DFT results

r2SCAN+rVV10 gives the reaction Se-Se + HCl → Se-Cl + H-Se of one molecule with one Se-Se bond in GeSe$_2$ in the amorphous state (at one 2.35 Å bond picked as typical, with the attacked Se bonded to 1 Se and 1 Ge, and the leaving Se to 1 Se and 1 Ge at an angle of 96° to the bond, in the product) (remark: a learned potential made the glass; the attacked bond doesn't fully break) a distance d between the Se at the site of attack and the leaving Se of 2.78 Å, an interatomic distance from the attacked Se center to the Cl of the reacting molecule of 2.34 Å, a Cl–H distance (Cl from the molecule, H the transferred atom) of 5.57 Å and a Se(leaving)–H(transferred) distance of 1.49 Å.